a-InGaZnO (In:Ga:Zn = 2:3:1), In atom (bonded to 5 O and 1 H; to 6 O without the defect; 2.23 Å from the defect) at an O vacancy holding one H (charge +1; as H on metal; the missing O was bonded to 2 In, 1 Ga and 1 Zn; nearest metals Ga at 2.1 Å, In at 2.2 Å, Zn at 2.3 Å, In at 2.9 Å and Ga at 3.5 Å) by DFT (r2SCAN) (remark: not checked against measurements; a learned potential made the glass; without the cell's charged background, about 0.2 eV higher per unit of positive charge; with the core hole its sign may differ) => initial-state In 1s binding-energy shift (relative to its element's mean in the defect-free film) 0.49 eV, initial-state In 1s binding-energy shift (relative to the same atom without the defect) 0.36 eV
a-InGaZnO (In:Ga:Zn = 1:4:1), O atom (neighbours Ga at 1.99 Å (which has 5 O), Ga at 2.00 Å (5 O), In at 2.11 Å (5 O)), defect-free, quenched sample 8, 1 eV broadening, energy scale calibrated to ZnO's measured peak by r²SCAN with a full core hole (remark: not checked against measurements; a learned potential made the glass) => peak cross-section of the O K-edge absorption (1st of 4 peaks) 0.96 Mb, peak cross-section of the O K-edge absorption (2nd of 4 peaks) 0.92 Mb, peak cross-section of the O K-edge absorption (3rd of 4 peaks) 0.81 Mb, peak cross-section of the O K-edge absorption (4th of 4 peaks) 0.52 Mb
GaN(10-10) surface with each top-layer Ga capped by one OH and each top-layer N by one H, band of the Ga-O stretch of OH bonded to Ga (mixed with the antisymmetric Ga-N stretch of NH bonded to three Ga; 6 modes per cell), 1.0 nm² cell by r²SCAN+rVV10 => mean length of the stretching bonds 1.828 Å, Cartesian force constant between the bond's two atoms (along the bond) 16.4 eV/Å²
Mo segregant at the coincidence interface between Ir(111) and β-Si3N4(0001), one solute atom per 1.60 nm², matched at 25:3 surface cells, rotated by 30°, Si3N4 strained by 3.2% and 3.2% by DFT (r2SCAN) (remark: not checked against measurements; an idealized interface, with no sites tried inside the Si3N4) => segregation energy from a substitutional site in bulk Ir (negative if bound) (most stable site) -0.34 eV
RhSi (P213), (100) surface, B20 structure, 18.7 Å slab, relaxed in the 1×1 cell, cut between atomic planes 1.43 Å apart, with Rh and Si outermost on both sides, for the Rh atom 0.80 Å below the outermost atom by DFT (r2SCAN) => outward displacement from the bulk site -0.01 Å, lateral displacement from the bulk site 0.03 Å, Bader charge -0.78 e, shortest Rh-Si distance 2.453 Å
a-InGaZnO (In:Ga:Zn = 2:1:2), O atom (bonded to 2 In and 1 Zn; 3.02 Å from the defect) at two interstitial H from a split H2 (charge 0; as one H on metal and a hydroxyl; the metals nearest to either H are Zn at 1.6 Å, In at 2.7 Å, In at 2.8 Å, Zn at 2.8 Å and In at 3.1 Å) by LAK on r²SCAN geometries (remark: such values missed their lab check; a learned potential made the glass; the sign means little, as η is near 1) => quadrupole coupling C_Q of ¹⁷O -2.70 MHz
amorphous indium gallium oxide with an atomic In:Ga ratio of 1:5, O atom (bonded to 1 In and 3 Ga; 2.77 Å from the defect) at an O vacancy with two H 3.9 and 4.1 Å away (charge 0; as two H on metals; the missing O was bonded to 3 Ga; the metals nearest to the vacant site are Ga at 2.1 Å, Ga at 2.1 Å, Ga at 2.8 Å, Ga at 2.9 Å and Ga at 2.9 Å) by HSE06 on r²SCAN geometries (remark: such values missed their lab check; a learned potential made the glass; includes a lasting rearrangement of the glass) => quadrupole coupling C_Q of ¹⁷O 3.02 MHz
β-Ga2O3 (No. 12), H_i-Ca_Ga pair, on the Ga site with 6 O neighbours at a mean 2.00 Å, net spin 1 μB at charge +1 and 0 μB at charge 0 by HISS (remark: such barriers missed their lab check, and real ones can be far lower) => classical capture barrier from the configuration-coordinate curves (electron capture at charge +1) 1.25 eV, Marcus capture barrier (electron capture at charge +1) 1.45 eV
Ir (No. 225), rhenium atoms randomly occupying iridium lattice sites, 12.0 per 100 lattice sites, atoms at rest, averaged over directions by r²SCAN + Kubo-Greenwood on PBEsol geometries (remark: spin-orbit coupling, which is left out, would probably raise it) => residual resistivity 15.9 μΩ cm, residual resistivity per defect concentration 1.3 μΩ cm per % of sites
α-cristobalite SiO2(101) surface with 4.9 single silanols/nm², etch step (*O)SiF3 + HF(g) + NH3(g) → *OH + NH3(g) + SiF4(g) (HF breaking the last Si-O back bond, with NH3 as the proton's relay), 1.63 nm² cell by transition-state theory on HSE06-D3(BJ)//r²SCAN+rVV10 with a CCSD(T) cluster correction (remark: r2SCAN+rVV10 missed its lab check on barriers; a barrierless path may exist; a higher saddle may lie on the way; a lower path may exist; a proton is already shared or passed in the adsorbed state; the products lie above the transition state; the saddle covers only a later part of the step) => log10 of the rate constant of crossing the barrier in s⁻¹ (from the adsorbed state, 25 °C) 2.8, log10 of the rate constant of crossing the barrier in s⁻¹ (from the adsorbed state, 250 °C) 7.5, log10 of the rate constant of crossing the barrier in s⁻¹ (from the adsorbed state, 600 °C) 10.1
solid In2(C4H11OSi)2(CH2SiMe3)4 (C4H11OSi has SMILES C[Si](C)(C)C[O-], CH2SiMe3 has SMILES C[Si](C)(C)[CH2-]), molecular crystal, space group P-1, 2 formula units per primitive cell, hypothetical packing copied from the Ga analogue by rev-vdW-DF2 => mean In-O bond length 2.204 Å, mean In-C bond length 2.179 Å, shortest intermolecular H-H contact 2.13 Å, shortest intermolecular C-H contact 2.77 Å, shortest intermolecular Si-H contact 3.22 Å
Ga_i near the a-Al2O3/a-InGa3Zn2O8 interface, 1.3 Å into the amorphous InGa3Zn2O8 from interface 1, bonded to 4 O at charge +3, bonded to 1 Ga + 3 O at charge +1 by hybrid DFT (HSE06) (remark: one site in one model; the defect moves or rebonds away from this site) => net spin moment (charge state +3) 0.00 μB, length of the Ga atom's shortest bond, to O (charge state +3) 1.808 Å, intrinsic atomic orbital (IAO) charge of the Ga atom (charge state +3) 1.17 e
interstitial H near the interface of SiO2 on relaxed Si0.5Ge0.5(001), 0.3 Å into the Si0.5Ge0.5 from interface 1, bonded to 2 Si at charge +1, bonded to 1 Si at charge -1 by DFT (r2SCAN) (remark: one site in one model; shallow levels aren't counted) => stable charge with the Fermi level at the VBM of Si0.5Ge0.5 1 e, stable charge with the Fermi level at the CBM of Si0.5Ge0.5 -1 e
initially bare m-WO3(001) at an oxygen replacement density of 3.7 nm⁻², with 2 Br taking the place of each O, 1.08 nm² cell by RPBE//r²SCAN+rVV10 => shift of the vacuum level from the unmodified surface (against the potential deep in the slab) 0.02 eV
Os (No. 194), unsupported (0001) film with a thickness of 1.08 nm, made, 5 atomic layers, with 7.7 F atoms/nm² adsorbed in an ordered layer on the top face by DFT (r2SCAN) (remark: not checked against measurements) => adsorption energy per F atom (against ½ F2, negative if bound, without zero-point energy) -3.04 eV
Pca2₁ ZrO2 with La on 6.25% and W on 3.12% of the cation sites, stress-free, one quasi-random Zr29La2WO64 cell, uniform polarization reversal through the tetragonal structure by DFT (r2SCAN) (remark: the same calculation in r2SCAN+rVV10 missed its lab check; real films switch at far lower fields) => intrinsic coercive field from the path's steepest slope (forward) 6.5 MV/cm, intrinsic coercive field from the path's steepest slope (backward) 7.5 MV/cm
bilayer of H-WSTe (S-W-Te from the bottom) midway between AbA BaB and AbA CbC stacking, sites lettered from the bottom, anions in capitals by optB86b-vdW (remark: not checked against measurements; rough, as the gap is nearly or fully closed; sensitive to the choice of valence shells) => energy relative to AbA BaB stacking 28.21 meV per unit cell, interlayer spacing between the facing atomic planes 3.389 Å
strained Si0.25Ge0.75(001)-(2×1):H, lattice-matched in plane to Si (−3.0%), with the reaction site excluded from the H coverage, reaction Ge2H6(g) → GeH3* + GeH3* (dissociative adsorption) at the two atoms of one dimer (bare Si and bare Si), 2.36 nm² cell by r²SCAN+rVV10 (remark: one random arrangement of the alloy) => zero-point correction to the activation barrier (from the adsorbed state) 0.01 eV, zero-point correction to the transition-state energy (relative to the separated reactants) 0.02 eV, zero-point correction to the adsorption energy before reaction 0.01 eV, zero-point correction to the reaction energy (from the separated reactants to the product) 0.03 eV
gaseous Zr(SiH3)(NMe2)3, name: tris(dimethylamido)(silyl)zirconium by ωB97M-V//ωB97X-D3(BJ) (remark: not checked against measurements) => vertical ionization energy 8.01 eV, adiabatic ionization energy 7.29 eV, adiabatic electron affinity 0.18 eV, anion vertical detachment energy 0.69 eV
single Pb atom on free-standing ML 1T-PtS2 with a top-bottom S vacancy pair at the shortest possible separation by RPBE on r²SCAN+rVV10 geometries (remark: the same calculation in r2SCAN+rVV10 missed its lab check; the empty opening is metastable) => energy relative to an adatom on the pristine sheet (at its deepest site) -1.95 eV, energy relative to an adatom on the pristine sheet (at the transition state for passing through) 0.33 eV
α-In2Se3-type monolayer In2Se2Te (Se-In-Se-In-Te, bottom to top), the polar form is the one with its fourfold metal below, in a form that is polar, but stacked as AbBaC, on the polar form's lattice by DFT (r2SCAN) (remark: not checked against measurements) => energy relative to the polar form 7.21 meV per 5-atom cell
HfO2/SiO2 on Si0.75Ge0.25(001) pseudomorphically strained to Si, Si atom (bonded to 1 O at 1.65 Å, 2 Si at 2.32 to 2.35 Å and 1 Sb at 2.63 Å; bonded to the added Sb; 0.6 Å into the Si0.75Ge0.25 from the Si0.75Ge0.25/SiO2 interface at the channel's lower face) at a Si dangling bond (backed by two Ge and one Si) with Sb in place of the Si (charge 0; 0.2 Å into the Si0.75Ge0.25 from the Si0.75Ge0.25/SiO2 interface at the channel's lower face) in a stack by HSE06 ΔSCF (remark: atoms' shifts narrowly missed their lab check; one small model of the interface; the alloy is an ordered stand-in; the frozen core made Si's shifts 12% too large in test molecules) => core-level Si 2p binding-energy shift (relative to the same atom without the defect) -0.01 eV
α-Ga2O3:Sn (R-3c) with Sn_Ga on 6.25% of Ga sites, 2.6×10²¹ cm⁻³, periodic array of neutral dopants, at the undoped r2SCAN lattice, no spin-orbit coupling by LAK on r²SCAN geometries (remark: the same calculation in HSE06 missed its lab check) => calculated change in the band gap (undoped host with as many electrons in jellium) -0.030 eV, optical effective mass (undoped host with as many electrons in jellium) 0.532 m_e, unscreened plasma energy (undoped host with as many electrons in jellium) 2.59 eV
product complex of the gas-phase silylation Ni(Me-amd)2 + Si2H6 → Ni(Me-amd)(SiH3) + SiH3N(C(CH3)(NCH3))(CH3), singlet; Me-amd: N,N'-dimethylacetamidinate by ωB97X-D3(BJ) => Si-N distance (bond that the reaction forms) 1.77 Å, Si-N Mayer bond order (bond that the reaction forms) 0.95